LDA gives a (11-20)-cut slab of NaTiS2 (about 10 Å thick) a DOS within ~0.2 eV of E_F of 0.453 states/eV per atom.

BEEF-vdW gives a (001)-cut slab of ordered Ta0.8Nb0.2C (about 9 Å thick) (remark: doubtful) a DOS within ~0.2 eV of E_F of 0.313 states/eV per atom.

HSE06 predicts that a (10-10)-cut slab of Nb2IrAl3 (about 9 Å thick (on the ordered crystal's own axes), with Ga for the outermost Al) has a DOS within ~0.2 eV of E_F of 0.361 states/eV per atom.

HSE06 predicts that a (0 0 1) slab of Mg5Ga2 (space group C2/c) (9.1 Å film) has a DOS within ~0.2 eV of E_F of 0.293 states/eV per atom.

r²SCAN gives CuGa2Te4 (space group I-42m) a DOS within ~0.2 eV of E_F of 0.477 states/eV per atom.

BEEF-vdW predicts that NaNiO2 (space group Pmmn) has a DOS within ~0.2 eV of E_F of 0.265 states/eV per atom.

r²SCAN gives a (0 1 0) slab of HfPtSi2 (space group Pmn2_1) (5.7 Å film) (remark: doubtful) a DOS within ~0.2 eV of E_F of 0.354 states/eV per atom.

HISS gives ordered TaW0.2Mo0.8 (space group P4/mmm) a DOS within ~0.2 eV of E_F of 0.636 states/eV per atom.

r2SCAN+SOC predicts that a (0 0 1) slab of BaPtAl2 (space group Cmcm) (3.7 Å film) has a DOS within ~0.2 eV of E_F of 0.678 states/eV per atom.

HSE12s gives BaSrBiF2 (space group I4mm) a DOS within ~0.2 eV of E_F of 0.143 states/eV per atom.

WC predicts that a (10-10) slab of Zr2N (space group P-3m1) (5.6 Å film) has a DOS within ~0.2 eV of E_F of 1.279 states/eV per atom.

WC gives a (0001) film of MgAg3 (about 7 Å thick, with Cu for the outermost Ag) (remark: doubtful) a DOS within ~0.2 eV of E_F of 0.628 states/eV per atom.

HSE12+SOC predicts that a (1 1 1) slab of L12 NbRh3 (6.7 Å film) has a DOS within ~0.2 eV of E_F of 0.623 states/eV per atom.

vdW-DF3-opt1 gives a (1 0 0) slab of Nb2NiGe2 (space group C2/m) (8.6 Å film) a DOS within ~0.2 eV of E_F of 0.620 states/eV per atom.

r2SCAN+D3(BJ) predicts that TaSeTe (space group P3m1) has a DOS within ~0.2 eV of E_F of 0.598 states/eV per atom and an average Fermi velocity of 4.808 10⁵ m/s.

r2SCAN+rVV10 predicts that a (1 1 0) slab of Mn2FeSn (space group F-43m) (8.4 Å film) has a DOS within ~0.2 eV of E_F of 0.598 states/eV per atom, a spin polarization around the Fermi energy of -33.28 % and a largest on-site spin moment of 4.115 μ_B.

r²SCAN gives a (1 0 0) slab of β-WB (space group Cmcm) (4.7 Å film) a DOS within ~0.2 eV of E_F of 0.619 states/eV per atom.

rev-vdW-DF2 predicts that a sheet of HfTi2Te6 (space group P-31m) (2 layers) has a DOS within ~0.2 eV of E_F of 0.438 states/eV per atom.

HSE06 predicts that a (11-20) slab of Pt2AuCu (space group R-3m) (12.4 Å film) (remark: doubtful) has a DOS within ~0.2 eV of E_F of 0.460 states/eV per atom.

PBEsol gives a (1 1 0) slab of BaZnIn4 (space group Cmcm) (4.5 Å film) a DOS within ~0.2 eV of E_F of 0.622 states/eV per atom.

PBEsol predicts that Heusler ThAu2In (remark: doubtful) has a DOS within ~0.2 eV of E_F of 0.439 states/eV per atom and an average Fermi velocity of 8.357 10⁵ m/s.

AM05 gives LaCuIn (space group P-62m) a DOS within ~0.2 eV of E_F of 0.668 states/eV per atom.

LDA gives HfTiSe3Te (space group Pm) a DOS within ~0.2 eV of E_F of 0.271 states/eV per atom.

PBEsol predicts that a (1 0 0) slab of LaPdNiSb2 (space group P4/nmm) (9.1 Å film) has a DOS within ~0.2 eV of E_F of 0.577 states/eV per atom.